TiGeO4 [I-4m2], -1% biaxial strain in the (001) plane
functional: DFT (PBEsol)
strain energy per atom: 2.105 meV per atom
average in-plane stress (tensile positive): -2.986 GPa

Ni2Al [No. 36]
functional: HSE06 hybrid DFT
D(E) averaged from about 0.2 eV below to about 0.2 eV above E_F: 0.386 states/eV per atom

Mg2HgS3 [No. 9]
functional: DFT (PBEsol)
atomic volume: 23.4 Å^3/atom

BeCdSe2 [Cm], -1.5% biaxial strain in the (010) plane
functional: r2SCAN meta-GGA
static dielectric constant κ: 9.3

TiZnGa2 [No. 12]
functional: PET-OMat-S (machine-learned potential)
atomic volume: 15.4 Å^3/atom

Cs2MgH4 [No. 139], -1.6% uniaxial strain along [100]
functional: DFT-LDA
calculated energy gap: 2.76 eV

Cs3In2I5 [No. 12]
functional: HSEsol
calculated minimum direct energy gap: 3.301 eV

WRh3 [No. 194]
functional: rSCAN
D(E) averaged from about 0.2 eV below to about 0.2 eV above E_F: 0.750 states/eV per atom

Au3Ag2Sn [R32]
functional: PET-OMat-S (machine-learned potential)
G_H: 18.89 GPa
Hill-averaged Young's modulus: 53.18 GPa
stiffness matrix element C11: 113.9 GPa
stiffness matrix element C12: 86.44 GPa
stiffness matrix element C13: 82.94 GPa
stiffness matrix element C33: 130.8 GPa

ordered ZrW0.5Mo1.5 [No. 166]
functional: HSE06 hybrid DFT
minimum optical phonon frequency ω_min at the Γ point (imaginary modes negative): 160.3 cm⁻¹

LuCoBN [No. 129]
functional: r2SCAN meta-GGA
atomic volume: 10.6 Å^3/atom

ReCu4In [No. 216]
functional: PET-OMat-S (machine-learned potential)
incompressibility: 156 GPa

Sr2BiSbO6 [No. 148]
functional: GW (G0W0@PBEsol)
calculated energy gap: 3.48 eV

Sr3Ag2Mg2P4 [No. 164], -1% biaxial strain in the (10-10) plane
functional: DFT-LDA
calculated minimum direct energy gap: 0.634 eV

Ti2VGeSi5 [No. 5]
functional: PET-MAD-S 1.6 (machine-learned potential)
remark: without LO-TO splitting
highest Γ-point phonon frequency: 381 cm⁻¹

Nb6Ga2C [No. 123]
functional: r2SCAN meta-GGA
density: 8.085 g/cc
mean nearest-neighbour distance: 2.442 Å
lattice parameter a: 4.402 Å
c: 7.514 Å
average distance from the Nb site to its first coordination shell: 2.766 Å

KTlSe2 [I4/mcm]
functional: r²SCAN+D3(BJ)
atomic volume: 28.4 Å^3/atom

CsAgHgSe2 [No. 119]
functional: PET-MAD-S 1.6 (machine-learned potential)
atomic volume: 29.6 Å^3/atom

CuAl2-type In2Cu [No. 140]
functional: DFT (PBEsol)
minimum optical phonon frequency ω_min at the Γ point (imaginary modes negative): 72.74 cm⁻¹

Rb2TiBrCl5 [I4mm]
functional: r2SCAN meta-GGA
density: 3.052 g/cc
mean nearest-neighbour distance: 2.641 Å
lattice parameter a: 7.150 Å
c: 10.13 Å
average distance from Br to the nearest atom: 2.537 Å
average distance from Cl to the nearest atom: 2.347 Å

ordered Ba0.25Sr0.75NiSi [No. 107]
functional: N12
atomic volume: 23.2 Å^3/atom

PbHgTeSe [No. 8]
functional: DFT (PBEsol)
remark: doubtful
harmonic mean of the directional hole effective masses: 0.610 m_e

La2Ag2SiAl [No. 156]
functional: DFT (PBEsol)
remark: without LO-TO splitting
highest Γ-point phonon frequency: 270 cm⁻¹

MgLa2Al [No. 225], on the lattice of MgY2Al
functional: r2SCAN meta-GGA
mean nearest-neighbour distance: 3.189 Å
mean distance between the lanthanum site and the 8 closest atoms: 3.189 Å